Calculated properties

Q: What does r²SCAN give for CuAg5 (#65) (+3% (001) biaxial strain, out-of-plane dimension fixed)?
A: The strain energy per atom is 18.36 meV atom⁻¹ and the average in-plane stress (tensile positive) is 5.549 GPa.

Q: What does PBEsol+DMFT give for Fe2Pt (P-3m1) (at 5 GPa)?
A: The maximum long-time d-shell magnetic moment in the paramagnetic phase is 2.499 μ_B and the largest instantaneous d-electron local moment is 2.728 μ_B.

Q: What does HSE06 give for MgAg2GeSe4 (#1)?
A: The volume per atom is 26.1 Å^3/atom.

Task: estimate the rev-vdW-DF2 result for VSn2PtTe8 (#156).
Answer: enthalpy of formation -0.20 eV atom⁻¹

Task: estimate the vdW-DF-cx result for Ni3Se4 (R-3m) (on the lattice of Pt3Se4).
Answer: DOS near EF (about ±0.2 eV) 0.579 states/eV per atom

Q: What does r²SCAN give for Sn4Zn2Se5Te (#156) (in the unit cell of Hg4Zn2Se5Te)?
A: The DOS near EF (about ±0.4 eV) is 0.220 states/eV per atom.

Task: estimate the SCAN+rVV10 result for C7H6N2 (#4) (at 1.5 GPa) (remark: doubtful).
Answer: directional harmonic mean hole mass ⟨1/mh*⟩⁻¹ 4.892 m₀

Task: estimate the r²SCAN result for NaGaTe2 (Cccm).
Answer: conduction-band effective mass 0.42 m₀